DFT results

Ba2PdF6 (space group Cmce), (100) surface, ending in half a plane of Pd over 2 F, from the bulk band edges; DFT-HSE06; ionisation energy: 8.4 eV
Sr2Ni(SeO3)3 (space group P-1, #2), (010) surface plane, O termination above SrSe, from the bulk band edges; r²SCAN+U; ionisation energy: 5.4 eV
BaCr2(P2O7)2 (space group P-1, #2), (01-1) surface plane, O (out of CrO) termination above Cr (out of CrO) and O, from the bulk band edges; r²SCAN+U; ionisation energy: 6.7 eV
mitscherlichite (K2CuCl4·2H2O), (101) surface plane, H termination above Cl, from the bulk band edges; DFT-HSE06; ionisation energy: 6.6 eV